* CuAl2O4 spinel: DFT (PBEsol) lattice parameter along the a axis 8.084 Å, ρ_calc 4.564 g/cm3, average nearest-neighbour interatomic distance 1.918 Å, minimum first-shell distance around O 1.913 Å, longest O–neighbour distance in the first coordination sphere 1.949 Å [observed: a = 8.079 Å (spinel, quenched from 1173 K, X-ray diffraction), density 4.55 g/cm³ (spinel, X-ray density)]
* Ag2CoSnS4 in I-4: DFT (r2SCAN) lattice parameter along the a axis 5.766 Å, c lattice constant 10.84 Å, ρ_calc 4.806 g/cm3, average nearest-neighbour interatomic distance 2.365 Å, minimum first-shell distance around Co 2.278 Å, longest Co–neighbour distance in the first coordination sphere 2.278 Å